First-principles data

ZnTeO4, sheet, on the lattice of ZnWO4 by DFT-PBE -> electron affinity 5.96 eV
germanium monosulfide (GeS), two-dimensional (2D) nanosheet, with the lattice vectors of GeSe by DFT-PBE -> electron affinity 3.67 eV
thallium iodide (TlI), two-dimensional (2D) nanosheet, under an in-plane biaxial strain of +3% by rev-vdW-DF2 -> electron affinity 2.82 eV
In3GaTe4, two-dimensional (2D) nanosheet, under an in-plane biaxial strain of -3% by PBE+D3(BJ) (remark: doubtful) -> electron affinity 3.92 eV
BiSbSe3, sheet, +1% biaxial strain in its plane by SCAN -> electron affinity 5.23 eV
HfPt2SSe5, two-dimensional (2D) nanosheet by DFT-r2SCAN (remark: doubtful) -> electron affinity 4.81 eV
BiSbSeTe2, sheet, +1.5% uniaxial strain along a shortest lattice vector by DFT-PBE -> electron affinity 4.48 eV
SnBi2Te4, two-dimensional (2D) nanosheet by HSE03 -> electron affinity 4.39 eV
CdF2, sheet by DFT-PBE -> electron affinity 4.94 eV
Bi2Te2Se, two-dimensional (2D) nanosheet by PBE0@PBE -> electron affinity 4.08 eV
titanium trifluoride (TiF3), two-dimensional (2D) nanosheet, under an in-plane biaxial strain of -1% by DFT-r2SCAN -> electron affinity 4.68 eV
lead sulfide (PbS), two-dimensional (2D) nanosheet by DFT-PBE -> electron affinity 2.83 eV
arsenic triselenide (As2Se3), two-dimensional (2D) nanosheet by DFT-PBE -> electron affinity 4.52 eV
ScSbTe3, two-dimensional (2D) nanosheet by DFT-r2SCAN (remark: doubtful) -> electron affinity 3.54 eV
ZrSSe, two-dimensional (2D) nanosheet, with the lattice vectors of PtSSe by rSCAN -> electron affinity 5.28 eV
tin selenide (SnSe), two-dimensional (2D) nanosheet by DFT (LDA) (remark: doubtful) -> electron affinity 3.57 eV
CdCoBr4, two-dimensional (2D) nanosheet, under an in-plane biaxial strain of +1% by DFT-PBE -> electron affinity 5.72 eV
indium monoselenide (InSe), two-dimensional (2D) nanosheet, ΔL/L_0 = +2.4% along the in-plane direction orthogonal to a shortest lattice vector, other dimensions clamped by DFT-PBE -> electron affinity 4.64 eV
Zr2S3Se, two-dimensional (2D) nanosheet, under an in-plane biaxial strain of +0.8% by DFT-r2SCAN -> electron affinity 5.74 eV
Sb6STe8, two-dimensional (2D) nanosheet, under an in-plane biaxial strain of +0.8% by DFT-PBEsol -> electron affinity 4.50 eV
Sn3ZnO4, sheet, +4.5% biaxial strain in its plane by r2SCAN+rVV10 (remark: doubtful) -> electron affinity 2.71 eV
molybdenum ditelluride (MoTe2), two-dimensional (2D) nanosheet by DFT-PBE -> electron affinity 3.80 eV
MoSTe, two-dimensional (2D) nanosheet, under an in-plane biaxial strain of -2% by DFT-r2SCAN (remark: doubtful) -> electron affinity 3.27 eV
aluminum chloride (AlCl3), two-dimensional (2D) nanosheet by DFT (LDA) -> electron affinity 2.83 eV
platinum diselenide (PtSe2), two-dimensional (2D) nanosheet, under an in-plane biaxial strain of -1% by DFT-PBE -> electron affinity 4.31 eV
lead iodide (PbI2), two-dimensional (2D) nanosheet, under an in-plane biaxial strain of +2% by DFT-PBEsol -> electron affinity 4.04 eV
WMoS4, two-dimensional (2D) nanosheet, under an in-plane biaxial strain of +2% by DFT-PBE -> electron affinity 4.41 eV
GeInSbTe4, two-dimensional (2D) nanosheet by rSCAN (remark: doubtful) -> electron affinity 5.13 eV
MgSnS2, two-dimensional (2D) nanosheet, uniaxial strain ε_xx = +2%, x ∥ shortest lattice vector by PBE+rVV10L (remark: doubtful) -> electron affinity 4.63 eV
molybdenum diselenide (MoSe2), two-dimensional (2D) nanosheet, under an in-plane biaxial strain of +1% by HSE06@PBE -> electron affinity 3.70 eV
GaBCO, two-dimensional (2D) nanosheet by DFT-PBEsol (remark: doubtful) -> electron affinity 4.68 eV
In2Ga2SSe3, two-dimensional (2D) nanosheet, under an in-plane biaxial strain of +2.4% by HSE06@PBE (remark: doubtful) -> electron affinity 4.51 eV